DFT results

1. Hf3TiCr2Si4 [#38]: PBEsol density of states within about 0.2 eV of the Fermi level 0.509 states/eV per atom
2. Li2SiTeO6 [#146]: PBE0+SOC elastic constant C33 102.5 GPa, elastic constant C44 10.11 GPa, Poisson's ratio (Hill average) 0.305
3. BaZnPb2 [#139], +1% [110] uniaxial strain: r2SCAN density of states within about 0.2 eV of the Fermi level 0.470 states/eV per atom, energy relative to the unstrained cell 0.163 meV/atom, uniaxial stress, positive in tension 0.427 GPa
4. NbMoO5 [P4/n], on the lattice of VMoO5: PBEsol+DMFT largest lasting moment of a d shell in the paramagnet 0.419 μB, largest instantaneous moment of a d shell 1.599 μB, mass enhancement of the quasiparticles 1.342
5. Mn5Fe3 [#65]: PBEsol energy of formation 0.00 eV per atom
6. Fe3CoPd2Ni6 [#99], biaxially strained by +0.5% in the (110) plane: PBEsol density of states within about 0.4 eV of the Fermi level 0.849 states/eV per atom, spin polarisation near the Fermi level -57.32 %, largest spin moment on one atom 2.985 μB, energy relative to the unstrained cell 0.785 meV/atom, mean in-plane stress, positive in tension 2.186 GPa
7. ordered SrZn1.5Cd2.5 [#115]: HSE06 (remark: doubtful: it includes the strain energy of another functional's geometry) energy of formation -0.20 eV per atom
8. C5H4F2OS2 [#15], biaxially strained by +1.5% in the (100) plane: rVV10 volume 12.9 Å³ per atom